r2SCAN+U+rVV10 run on Rb2Cu2MnCl6 (C2/m) finished: electric field gradient (EFG) V_zz at rubidium nuclei = 0.36 ×10²¹ V/m², EFG asymmetry parameter η at the Rb site = 0.92, Rb quadrupolar coupling magnitude = 1.15 MHz, maximum rubidium nuclear quadrupole resonance (NQR) frequency = 0.651 MHz, electric field gradient (EFG) V_zz at copper nuclei = 12.0 ×10²¹ V/m², EFG asymmetry parameter η at the Cu site = 0.00